DFT results

Task: estimate the r²SCAN on r²SCAN+rVV10 geometries result for a surface Rh atom (bonded to 9 Rh, and to Zn of the adsorbate; level with the adsorbate-free surface's top heavy atom; one of 3 alike) beside reacted ZnMe2 (split into CH3Zn (on Rh) and CH3 (on Rh)) on Rh(111) (clean surface) (adsorbed at an areal density of 1.01/nm²) (remark: other products may be lower).
Answer: ground-state q_Bader(Rh) -0.14 e and final-state partial charge on Rh from Bader analysis, including the charge of the core hole -0.23 e

Q: What does r²SCAN+rVV10 give for one Rh atom on free-standing monolayer h-BN with a single B vacancy, at 6% biaxial tension (where it lands)?
A: The Bader partial charge of rhodium is 0.90 e, the m_Hirshfeld(Rh) is 0.00 μB, the net spin moment is 0 μB and the shortest Rh–N distance d_min is 1.92 Å.